Computed values

When one H2O molecule in OH-containing amorphous SiO₂ (OH/Si molar ratio 1/6, cell composition Si₃₆O₇₅H₆) is calculated with transition-state theory on r²SCAN on r²SCAN+rVV10 geometries (remark: not checked against measurements; the glass is a bond-switching model; uncertain by an order of magnitude or more; a real film may be far more permeable; in some cells a lower path may be missing), the base-10 logarithm of the dilute-gas permeability P in mol/(m s Pa) at 200 °C, median across 5 cells is -19.7 and the base-10 logarithm of the dilute-gas permeability P in mol/(m s Pa) at 400 °C, median across 5 cells is -18.4.

When one Ar atom in TiO₂ (amorphous) (bottleneck of one cell, ring = 5 Ti + 5 O, d(bottleneck center–nearest atom) = 1.46 Å in the unperturbed host, guest–host d_min = 2.40 Å for Ar···O) is calculated with transition-state theory on r²SCAN+rVV10 (remark: not checked against measurements; a learned potential made the glass; bonds of the glass change; a lower path may be missing; uncertain by an order of magnitude or more; a real film may be far more permeable), the common logarithm of that cell's permeation coefficient in mol/(m s Pa) for a dilute gas at 25 °C is -87.9, the common logarithm of that cell's permeation coefficient in mol/(m s Pa) for a dilute gas at 200 °C is -60.7 and the common logarithm of that cell's permeation coefficient in mol/(m s Pa) for a dilute gas at 400 °C is -47.0.

When one NH3 molecule in phosphosilicate glass (P/Si molar ratio 0.125, simulated as Si₃₂P₄O₇₄) is calculated with transition-state theory on rev-vdW-DF2 on r²SCAN+rVV10 geometries (remark: not checked against measurements; the glass is a bond-switching model; may hold only below about 10^3 Pa; uncertain by an order of magnitude or more; a real film may be far more permeable; in some cells a lower path may be missing), the base-10 logarithm of the dilute-gas permeability P in mol/(m s Pa) at 25 °C, median across 5 cells is -22.0.

When one H2O molecule in carbon-doped oxide (SiCOH) with one CH3 for every three Si (amorphous Si₃₀C₁₀O₅₅H₃₀ model) (bottleneck of one cell, d(center–nearest atom) = 1.86 Å in the unperturbed host, guest–host d_min = 1.91 Å for H···O) is calculated with transition-state theory on r²SCAN+rVV10 (remark: not checked against measurements; the glass is a bond-switching model; uncertain by an order of magnitude or more; a real film may be far more permeable), the common logarithm of that cell's permeation coefficient in mol/(m s Pa) for a dilute gas at 200 °C is -12.9 and the common logarithm of that cell's permeation coefficient in mol/(m s Pa) for a dilute gas at 400 °C is -13.3.

We ran transition-state theory on rev-vdW-DF2 on r²SCAN+rVV10 geometries on one Xe atom in hydrogenated amorphous silicon nitride (a-SiN:H, 20 at.% H, Si₄₄N₆₂H₂₆ supercell) (remark: not checked against measurements; the glass is a bond-switching model; uncertain by an order of magnitude or more; a real film may be far more permeable) and found that its base-10 logarithm of the dilute-gas permeability P in mol/(m s Pa) at 25 °C, median across 5 cells is -110.4, its base-10 logarithm of the dilute-gas permeability P in mol/(m s Pa) at 200 °C, median across 5 cells is -75.1 and its base-10 logarithm of the dilute-gas permeability P in mol/(m s Pa) at 400 °C, median across 5 cells is -57.1.

When one CO2 molecule in H-containing amorphous SiOCN (11 at.% H, simulated as Si₄₀O₄₀N₁₈C₁₀H₁₄) (at one cell's bottleneck, in a ring of 8 Si, 1 C, 2 N and 5 O atoms, centred 2.17 Å from the nearest atom of the undisturbed glass, closest contact C to H 2.35 Å) is calculated with transition-state theory on r²SCAN+rVV10 (remark: not checked against measurements; the glass is a bond-switching model; may hold only below about 10^3 Pa; for the intact gas, which may also react with the glass; uncertain by an order of magnitude or more; a real film may be far more permeable), the common logarithm of that cell's permeation coefficient in mol/(m s Pa) for a dilute gas at 25 °C is -15.7.

We ran transition-state theory on r²SCAN+rVV10 on one CO2 molecule in densified form of amorphous SiO₂ (at the critical doorway of a single cell, a ring made of 9 Si and 9 O, centred 1.87 Å from the nearest atom in the unperturbed glass structure, O–O closest approach of 2.25 Å) (remark: not checked against measurements; the glass is a bond-switching model; uncertain by an order of magnitude or more; a real film may be far more permeable) and found that its common logarithm of that cell's permeation coefficient in mol/(m s Pa) for a dilute gas at 25 °C is -59.1, its common logarithm of that cell's permeation coefficient in mol/(m s Pa) for a dilute gas at 200 °C is -43.3, its common logarithm of that cell's permeation coefficient in mol/(m s Pa) for a dilute gas at 400 °C is -35.3 and its common logarithm of that cell's permeation coefficient in mol/(m s Pa) for a dilute gas at 900 °C is -27.0.

We ran transition-state theory on r²SCAN+rVV10 on one NH3 molecule in amorphous fluorinated silicon oxide (SiOF) with 7 at.% fluorine (simulation cell Si₃₆F₈O₆₈) (bottleneck of one cell, d(center–nearest atom) = 2.26 Å in the unperturbed host, guest–host d_min = 2.19 Å for H···O) (remark: not checked against measurements; the glass is a bond-switching model; may hold only below about 10^5 Pa; a lower path may be missing; uncertain by an order of magnitude or more; a real film may be far more permeable) and found that its common logarithm of that cell's permeation coefficient in mol/(m s Pa) for a dilute gas at 25 °C is -20.6.

We ran transition-state theory on r²SCAN+rVV10 on one triplet O2 molecule in porous organosilica glass (SiCOH) with Me/Si = 2/3 (simulation cell: Si₂₇C₁₈O₄₅H₅₄) (remark: not checked against measurements; the glass is a bond-switching model; the search can miss sites where the gas takes an electron or reacts; may be far too high, as there is hardly a barrier; uncertain by an order of magnitude or more; a real film may be far more permeable; in some cells the top is approximate, as no saddle converged, or a lower path may be missing) and found that its base-10 logarithm of the dilute-gas permeability P in mol/(m s Pa) at 25 °C, median across 5 cells is -11.1, its base-10 logarithm of the dilute-gas permeability P in mol/(m s Pa) at 200 °C, median across 5 cells is -11.6 and its base-10 logarithm of the dilute-gas permeability P in mol/(m s Pa) at 400 °C, median across 5 cells is -11.8.

When one CO2 molecule in H-containing amorphous SiBCN (8 at.% H, simulated as Si₂₈B₂₄N₅₄C₈H₁₀) is calculated with transition-state theory on r²SCAN on r²SCAN+rVV10 geometries (remark: not checked against measurements; the glass is a bond-switching model; may hold only below about 10^3 Pa; for the intact gas, which may also react with the glass; may be too low, as a cell with no path isn't counted; uncertain by an order of magnitude or more; a real film may be far more permeable; in some cells the gas reacts beyond the saddle), the base-10 logarithm of the dilute-gas permeability P in mol/(m s Pa) at 25 °C, median across 3 cells is -35.1.

When one H2 molecule in amorphous SiOₓ with x = 1.5 (modelled as Si44O66) is calculated with transition-state theory on r²SCAN+rVV10 (remark: not checked against measurements; the glass is a bond-switching model; uncertain by an order of magnitude or more; a real film may be far more permeable), the base-10 logarithm of the dilute-gas permeability P in mol/(m s Pa) at 25 °C, median across 5 cells is -19.3, the base-10 logarithm of the dilute-gas permeability P in mol/(m s Pa) at 200 °C, median across 5 cells is -16.9, the base-10 logarithm of the dilute-gas permeability P in mol/(m s Pa) at 400 °C, median across 5 cells is -15.7 and the base-10 logarithm of the dilute-gas permeability P in mol/(m s Pa) at 900 °C, median across 5 cells is -14.3.

We ran transition-state theory on PBE0-D3(BJ) on r²SCAN+rVV10 geometries on one NO molecule in hydrogenated amorphous SiCN with 21 atomic percent hydrogen (simulated as Si₄₆N₃₂C₂₆H₂₈) (remark: not checked against measurements; the glass is a bond-switching model; the search can miss sites where the gas takes an electron or reacts; for the intact gas, which may also react with the glass; may be too low, as a cell with no path isn't counted; uncertain by an order of magnitude or more; a real film may be far more permeable; in some cells the gas reacts beyond the saddle) and found that its base-10 logarithm of the dilute-gas permeability P in mol/(m s Pa) at 25 °C, median across 3 cells is -33.7, its base-10 logarithm of the dilute-gas permeability P in mol/(m s Pa) at 200 °C, median across 3 cells is -27.0 and its base-10 logarithm of the dilute-gas permeability P in mol/(m s Pa) at 400 °C, median across 3 cells is -23.6.

We ran transition-state theory on r²SCAN+rVV10 on one Ar atom in borosilicate glass with an atomic ratio B:Si = 4:15 (modeled as Si₃₀B₈O₇₂) (at the migration bottleneck of one glass model, inside a ring with 6 Si, 2 B and 8 O members, centred 2.02 Å from the nearest atom before gas insertion, tightest contact 2.57 Å from guest Ar to host O) (remark: not checked against measurements; the glass is a bond-switching model; may hold only below about 10^5 Pa; uncertain by an order of magnitude or more; a real film may be far more permeable) and found that its common logarithm of that cell's permeation coefficient in mol/(m s Pa) for a dilute gas at 25 °C is -35.7.

When one Xe atom in non-crystalline silicon oxycarbide containing 9 atom % C but no H (simulation cell Si₄₂C₁₀O₆₄) is calculated with transition-state theory on r²SCAN on r²SCAN+rVV10 geometries (remark: not checked against measurements; the glass is a bond-switching model; may hold only below about 10^3 Pa; uncertain by an order of magnitude or more; a real film may be far more permeable; in some cells the top is approximate, as no saddle converged), the base-10 logarithm of the dilute-gas permeability P in mol/(m s Pa) at 25 °C, median across 5 cells is -55.6.

When one NO molecule in borophosphosilicate glass with three B and two P to 14 Si (modelled as Si28B6P4O75) is calculated with transition-state theory on r²SCAN on r²SCAN+rVV10 geometries (remark: not checked against measurements; the glass is a bond-switching model; the search can miss sites where the gas takes an electron or reacts; uncertain by an order of magnitude or more; a real film may be far more permeable), the base-10 logarithm of the dilute-gas permeability P in mol/(m s Pa) at 25 °C, median across 5 cells is -28.5, the base-10 logarithm of the dilute-gas permeability P in mol/(m s Pa) at 200 °C, median across 5 cells is -23.5, the base-10 logarithm of the dilute-gas permeability P in mol/(m s Pa) at 400 °C, median across 5 cells is -20.9 and the base-10 logarithm of the dilute-gas permeability P in mol/(m s Pa) at 900 °C, median across 5 cells is -18.2.

We ran transition-state theory on rev-vdW-DF2 on r²SCAN+rVV10 geometries on one Ne atom in HfO₂ (amorphous) (remark: not checked against measurements; a learned potential made the glass; uncertain by an order of magnitude or more; a real film may be far more permeable; in some cells the gas only turns or shifts at the saddle, or a lower path may be missing) and found that its base-10 logarithm of the dilute-gas permeability P in mol/(m s Pa) at 25 °C, median across 5 cells is -66.8, its base-10 logarithm of the dilute-gas permeability P in mol/(m s Pa) at 200 °C, median across 5 cells is -47.4 and its base-10 logarithm of the dilute-gas permeability P in mol/(m s Pa) at 400 °C, median across 5 cells is -37.5.

When one H2O molecule in organosilicate glass (SiCOH) with one methyl group to each Si (modelled as Si22C22O33H66) (at one cell's bottleneck, centred 1.41 Å from the nearest atom of the undisturbed glass, closest contact H to O 2.10 Å) is calculated with transition-state theory on r²SCAN+rVV10 (remark: not checked against measurements; the glass is a bond-switching model; uncertain by an order of magnitude or more; a real film may be far more permeable), the common logarithm of that cell's permeation coefficient in mol/(m s Pa) for a dilute gas at 200 °C is -16.1 and the common logarithm of that cell's permeation coefficient in mol/(m s Pa) for a dilute gas at 400 °C is -15.7.

We ran transition-state theory on PBE0-D3(BJ) on r²SCAN+rVV10 geometries on one Ne atom in Si₄O₅N₂ (amorphous) (remark: not checked against measurements; a learned potential made the glass; uncertain by an order of magnitude or more; a real film may be far more permeable; in some cells the top is approximate, as no saddle converged, or the barrier is only a lower bound for its path) and found that its base-10 logarithm of the dilute-gas permeability P in mol/(m s Pa) at 25 °C, median across 5 cells is -27.8, its base-10 logarithm of the dilute-gas permeability P in mol/(m s Pa) at 200 °C, median across 5 cells is -22.5, its base-10 logarithm of the dilute-gas permeability P in mol/(m s Pa) at 400 °C, median across 5 cells is -19.8 and its base-10 logarithm of the dilute-gas permeability P in mol/(m s Pa) at 900 °C, median across 5 cells is -17.1.

We ran transition-state theory on r²SCAN+rVV10 on one CO molecule in a-C:H with 36 at.% H (modeled as C₉₆H₅₄) (bottleneck of one cell, d(center–nearest atom) = 1.75 Å in the unperturbed host, guest–host d_min = 1.78 Å for O···H) (remark: not checked against measurements; the glass is a bond-switching model; for the intact gas, which may also react with the glass; uncertain by an order of magnitude or more; a real film may be far more permeable) and found that its common logarithm of that cell's permeation coefficient in mol/(m s Pa) for a dilute gas at 25 °C is -49.2, its common logarithm of that cell's permeation coefficient in mol/(m s Pa) for a dilute gas at 200 °C is -37.0 and its common logarithm of that cell's permeation coefficient in mol/(m s Pa) for a dilute gas at 400 °C is -30.7.